crystal	system	method	remark	ΔE vs. wurtzite film [meV per formula unit]
h-BN-like AlN with 8.33% In substitution on the cation sublattice, layers constrained to be planar	clamped to the wurtzite phase's (0001) plane at -1% biaxial strain, one quasi-random Al44In4N48 cell	DFT (r2SCAN)	not checked against measurements	555.5
h-BN-like GaN with 8.33% Y substitution on the cation sublattice, layers constrained to be planar	clamped to the wurtzite phase's (0001) plane at -3% biaxial strain, one quasi-random Ga44Y4N48 cell	DFT (LDA)	not checked against measurements	617.3
h-BN-like GaN with 8.33% La substitution on the cation sublattice, layers constrained to be planar	clamped to the wurtzite phase's (0001) plane at -2% biaxial strain, one quasi-random Ga44La4N48 cell	r2SCAN+rVV10	not checked against measurements	552.0
layered hexagonal (held flat) GaN with Sc on 8.33% of the cation sites	clamped to the wurtzite phase's (0001) plane at -3% biaxial strain, one quasi-random Ga44Sc4N48 cell	r2SCAN+rVV10	not checked against measurements	655.4
layered hexagonal (held flat) GaN	clamped to the wurtzite phase's (0001) plane at 0% biaxial strain	DFT (PBEsol)	not checked against measurements	559.0
h-BN-like AlN with 8.33% B substitution on the cation sublattice, layers constrained to be planar	clamped to the wurtzite phase's (0001) plane at -1% biaxial strain, one quasi-random Al44B4N48 cell	HSE06 on r2SCAN+rVV10 geometries	not checked against measurements	456.5
h-BN-like AlN with 8.33% Gd substitution on the cation sublattice, layers constrained to be planar	clamped to the wurtzite phase's (0001) plane at -2% biaxial strain, one quasi-random Al44Gd4N48 cell	HSE06 on r2SCAN+rVV10 geometries	not checked against measurements	574.5
layered hexagonal AlN alloyed with Mg and Ta (16.7% and 8.33% of the cation sublattice, respectively), flat layers imposed	clamped to the wurtzite phase's (0001) plane at 0% biaxial strain, one quasi-random Al36Mg8Ta4N48 cell	DFT (PBEsol)	not checked against measurements	282.5
layered hexagonal AlN with buckling suppressed by constraint	clamped to the wurtzite phase's (0001) plane at +3% biaxial strain	DFT (r2SCAN)	not checked against measurements	221.2
h-BN-like GaN with 16.7% La substitution on the cation sublattice, layers constrained to be planar	clamped to the wurtzite phase's (0001) plane at -3% biaxial strain, one quasi-random Ga40La8N48 cell	HSE06 on r2SCAN+rVV10 geometries	not checked against measurements	408.9
layered hexagonal (held flat) Al0.75Sc0.25N with La on 8.33% of the cation sites	clamped to the wurtzite phase's (0001) plane at +3% biaxial strain, one quasi-random Al32Sc12La4N48 cell	DFT (r2SCAN)	not checked against measurements	183.5
layered hexagonal (held flat) Al0.75Sc0.25N with Ga on 16.7% of the cation sites	clamped to the wurtzite phase's (0001) plane at 0% biaxial strain, one quasi-random Al28Sc12Ga8N48 cell	r2SCAN+rVV10	not checked against measurements	331.4
h-BN-like AlN with 4.17% B substitution on the cation sublattice, layers constrained to be planar	clamped to the wurtzite phase's (0001) plane at +1% biaxial strain, one quasi-random Al46B2N48 cell	DFT (PBEsol)	not checked against measurements	327.2
h-BN-like Al<sub>0.75</sub>Sc<sub>0.25</sub>N with 8.33% B substitution on the cation sublattice, layers constrained to be planar	clamped to the wurtzite phase's (0001) plane at +3% biaxial strain, one quasi-random Al32Sc12B4N48 cell	r2SCAN+rVV10	not checked against measurements	116.8
h-BN-like GaN with 4.17% B substitution on the cation sublattice, layers constrained to be planar	clamped to the wurtzite phase's (0001) plane at -1% biaxial strain, one quasi-random Ga46B2N48 cell	DFT (LDA)	not checked against measurements	593.1
layered hexagonal (held flat) GaN with Gd on 8.33% of the cation sites	clamped to the wurtzite phase's (0001) plane at 0% biaxial strain, one quasi-random Ga44Gd4N48 cell	DFT (PBEsol)	not checked against measurements	485.7
h-BN-like AlN with 16.7% Lu substitution on the cation sublattice, layers constrained to be planar	clamped to the wurtzite phase's (0001) plane at 0% biaxial strain, one quasi-random Al40Lu8N48 cell	DFT (PBEsol)	not checked against measurements	340.2
h-BN-like Al<sub>0.75</sub>Sc<sub>0.25</sub>N with 8.33% Ga substitution on the cation sublattice, layers constrained to be planar	clamped to the wurtzite phase's (0001) plane at -2% biaxial strain, one quasi-random Al32Sc12Ga4N48 cell	DFT (LDA)	not checked against measurements	426.2
h-BN-like GaN with 16.7% Gd substitution on the cation sublattice, layers constrained to be planar	clamped to the wurtzite phase's (0001) plane at -2% biaxial strain, one quasi-random Ga40Gd8N48 cell	r2SCAN+rVV10	not checked against measurements	533.3
layered hexagonal AlN alloyed with Mg and Ta (25% and 12.5% of the cation sublattice, respectively), flat layers imposed	clamped to the wurtzite phase's (0001) plane at +1% biaxial strain, one quasi-random Al30Mg12Ta6N48 cell	DFT (r2SCAN)	not checked against measurements	171.4
layered hexagonal (held flat) AlN with Sc on 25% of the cation sites	clamped to the wurtzite phase's (0001) plane at -3% biaxial strain, one quasi-random Al36Sc12N48 cell	HSE06 on r2SCAN+rVV10 geometries	not checked against measurements	523.6
h-BN-like AlN with 16.7% Y substitution on the cation sublattice, layers constrained to be planar	clamped to the wurtzite phase's (0001) plane at -1% biaxial strain, one quasi-random Al40Y8N48 cell	DFT (r2SCAN)	not checked against measurements	466.7
h-BN-like Al<sub>0.67</sub>Sc<sub>0.33</sub>N with 16.7% La substitution on the cation sublattice, layers constrained to be planar	clamped to the wurtzite phase's (0001) plane at +2% biaxial strain, one quasi-random Al24Sc16La8N48 cell	DFT (LDA)	not checked against measurements	141.4
h-BN-like GaN with 16.7% Sc substitution on the cation sublattice, layers constrained to be planar	clamped to the wurtzite phase's (0001) plane at +1% biaxial strain, one quasi-random Ga40Sc8N48 cell	r2SCAN+rVV10	not checked against measurements	395.4